First-principles data

1. gaseous MgCp(SiH3), name: (cyclopentadienyl)(silyl)magnesium: ωB97M-V//ωB97X-D3(BJ) Si 3p share of the orbital emptied by vertical ionization 62 %, Mg 3s share of the orbital emptied by vertical ionization 16 %, H 1s share of the orbital emptied by vertical ionization 9 %, Si 3s share of the orbital emptied by vertical ionization 5 %, share of the orbital emptied by vertical ionization that lies outside the free atoms' occupied shells 6 %, root-mean-square radius of the orbital emptied by vertical ionization 1.7 Å